Calculated properties

hydroxylated m-HfO2(-111) with terminal and bridging OH coverages of 2.3 and 2.3 nm⁻², surface Hf atom (bonded to 6 O, and to Cl of the adsorbate; 1.9 Å below the adsorbate-free surface's top heavy atom; one of 2 alike) beside intact adsorbed PCl3, surface coverage 0.76 nm⁻² by r2SCAN ΔSCF on r2SCAN+rVV10 geometries (remark: its lab check passed, but had no case like this; its calibration, in a metal, may not carry over; at best metastable, as a reacted form is lower; less sure for a transition metal in a compound) => BE(Hf 4f7/2) relative to E_vac of the surface prior to adsorption (single-line experimental calibration) 21.48 eV